Calculated properties

## ZnVO3 [Pnma, no. 62], (001) surface plane, 10.1 Å thick
HSE results
remark: doubtful
electron affinity: 5.75 eV

## RbSb [P2_12_12_1, no. 19], (100) surface plane, 10.8 Å thick
HISS results
electron affinity: 3.03 eV

## TlBr [P63/mmc], (10-10) surface, 11.6 Å film
TASK results
electron affinity: 1.01 eV

## Cd4Se3Te [R3m], (11-20) surface, 6.6 Å film
GGA-PBEsol results
electron affinity: 4.07 eV

## MgI2 [P3m1, no. 156], freestanding sheet, 2-layer-thick film
HSE06+D3 results
electron affinity: 2.53 eV

## Lu2TlF7 [Cmmm, no. 65], (100) surface plane, 6.9 Å thick
GGA-PBEsol results
electron affinity: 2.43 eV

## Si4C3Ge [Pmc21], (110) surface, 8.6 Å film
HSE12 results
electron affinity: 3.87 eV

## InGaAlP3 [Cmc2_1, no. 36], (110) surface plane, 11.6 Å thick
HSE results
electron affinity: 3.56 eV

## InAl3PAs3 [R3m, no. 160], (11-20) surface plane, 10.1 Å thick
DFT-LDA results
electron affinity: 4.63 eV

## Tl2TiO3 [Pnma, no. 62], (100) surface plane, 12.6 Å thick
HSE results
electron affinity: 2.29 eV

## CsCNSe [Pnma, no. 62], (010) surface plane, 12.7 Å thick
GGA-PBEsol results
electron affinity: 1.46 eV

## RbMgBi [P4/nmm, no. 129], (100) surface plane, 12.4 Å thick
GGA-PBEsol results
electron affinity: 3.06 eV

## MnGeO3 [C2/c, no. 15], (001) surface plane, 7.7 Å thick
r²SCAN results
remark: not the ground state
electron affinity: 4.55 eV

## SnGe5 [Cmc2_1, no. 36], (110) surface plane, d_slab = 12.3 Å, hydrogen termination
HSE results
electron affinity: 3.30 eV

## ScAgSnS3 [Cmcm, no. 63], (010) surface plane, 20.5 Å thick
HISS results
electron affinity: 4.02 eV

## AlSiO3, (10-10) film, about 8 Å thick (on the ordered crystal's own axes)
r²SCAN results
electron affinity: 1.76 eV

## CaGeSeO6 [P312], (11-20) surface, 4.9 Å film
MS0 results
electron affinity: 3.37 eV

## NiC4N2H8O4 [C2/m, no. 12], freestanding sheet, 2-layer-thick film
HSE results
electron affinity: 2.63 eV

## MgCdTe2 [Pmn2_1, no. 31], (110) surface plane, 11.9 Å thick
MS2 results
electron affinity: 3.57 eV

## CdHg4SSe4 [I-4m2, no. 119], (100) surface plane, 4.3 Å thick
r²SCAN results
electron affinity: 4.22 eV

## AcLaS4, (010) film, about 8 Å thick (on the ordered crystal's own axes)
HSE results
electron affinity: 2.45 eV

## LiCN4H2O [P-1, no. 2], freestanding sheet, 2-layer-thick film
r2SCAN+D4 results
electron affinity: 1.38 eV

## AgMnBr3 [C2/m], (110) surface, 11.5 Å film
SOGGA results
electron affinity: 4.37 eV

## YAgSe2 [P2_12_12_1, no. 19], (001) surface plane, 20.4 Å thick
r²SCAN results
electron affinity: 4.45 eV

## Cd5S2Se3 [R3m], (11-20) surface, 8.5 Å film
rev-vdW-DF2 results
electron affinity: 4.47 eV

## Rb2NaRhCl6 [P-3m1, no. 164], (10-10) surface plane, 6.0 Å thick
GGA-PBEsol results
electron affinity: 3.40 eV

## SnGeS2Se2 [P21/m], sheet, 3 layers
EV93 results
remark: doubtful
electron affinity: 5.18 eV

## KTl2Br3 [Immm, no. 71], (010) surface plane, 9.8 Å thick
GGA-PBEsol results
electron affinity: 2.41 eV

## Hg2Zn3Se3Te2 [R3m, no. 160], (11-20) surface plane, 8.5 Å thick
GGA-PBEsol results
electron affinity: 4.20 eV

## Sr2TiPtO6 [I4/m, no. 87], (100) surface plane, 8.2 Å thick
HISS results
electron affinity: 4.77 eV

## BaCuBSe3 [C2/m, no. 12], (001) surface plane, 7.1 Å thick
SCAN+rVV10 results
electron affinity: 3.02 eV

## InGa5TeSe5 [Cm, no. 8], freestanding sheet, number of layers: 1
PBEsol+D3 results
remark: doubtful
electron affinity: 3.79 eV